Calculated properties

DFT-r2SCAN predicts that tetragonal Co4 Cu1 Rh1 Ti2 (P4/mmm, tetragonal) (superlattice with 2/2 periodicity) (remark: doubtful) has a magnetic moment per atom of 0.5 Bohr magnetons per atom.
PET-MAD-S 1.6 (machine-learned potential) gives monoclinic ordered Hf0.25Zr0.25Ti0.5N (P2/m, monoclinic) a bulk modulus B of 231 GPa.
DFT-r2SCAN predicts that orthorhombic ordered Mg0.75Zn0.25Se0.5Te0.5 (Pmm2, orthorhombic) has a calculated E_gap of 2.1 eV.
OFR2 gives hexagonal Ag1 Hf2 N1 (P63/mmc, hexagonal) a calculated E_gap of 0.0 eV.
DFT-r2SCAN gives orthorhombic Be1 Cd2 S1 Se2 (Imm2, orthorhombic) a hole eff. mass (directional harmonic avg.) of 0.340 mₑ.
DFT-r2SCAN gives orthorhombic Fe1 P2 Ru1 (Imm2, orthorhombic) an average volume per atom of 13 Å³/atom.
WC gives hexagonal Dy1 H3 (P63/mmc, hexagonal) a magnetic moment per atom of 1.2 Bohr magnetons per atom.
DFT-r2SCAN predicts that rhombohedral F1 Mo1 Te2 (R-3m, rhombohedral) (remark: doubtful: the cell's symmetry or starting geometry may have kept it from a lower structure) has a ΔH_f of -0.4 eV/atom.
rev-vdW-DF2 gives 4H-SnS2 an electron effective mass m* of 0.36 mₑ.
DFT-PBEsol predicts that Cd2In2BiSbSe2 (Pm) (1 + 1 superlattice) has an average volume per atom of 32 Å³/atom.
DFT-PBEsol predicts that V3Mo3Si2 (R32) (1 + 1 superlattice) has a ΔH_f of -0.5 eV/atom.
DFT-r2SCAN predicts that Hg2SnGeAs2P2 (C2) (1 + 1 superlattice) has a ρ of 6.575 g/cm^3, an average distance from each atom to its closest neighbor of 2.456 angstrom, a length of lattice vector a of 8.368 angstrom, a lattice parameter b of 11.54 angstrom, a lattice constant c of 5.908 angstrom and an angle β between the conventional lattice vectors a and c of 134.6 deg.
SevenNet-0 (machine-learned potential) gives orthorhombic Al3 Co1 Cu1 Ni1 (Pmma, orthorhombic) (superlattice with 2/2 periodicity) a bulk modulus B of 147 GPa.
rev-vdW-DF2 predicts that orthorhombic Ir1 Rh1 V2 (Cmmm, orthorhombic) (superlattice with 1/1 periodicity) has a DOS near E_F (about ±0.4 eV) of 0.796 states/eV per atom.
DFT-HSE06 predicts that orthorhombic Ge1 Mg2 O6 Ti1 (Amm2, orthorhombic) (superlattice with 2/2 periodicity) has a ρ of 4.713 g/cm^3, an average distance from each atom to its closest neighbor of 1.939 angstrom, a length of lattice vector a of 14.11 angstrom, a lattice parameter b of 2.834 angstrom, a lattice constant c of 9.346 angstrom and an average distance between Ge and its 6 nearest neighbours of 1.905 angstrom.
DFT-PBEsol predicts that Pb3SnO (Pm-3m) has a ΔH_f of -0.3 eV/atom.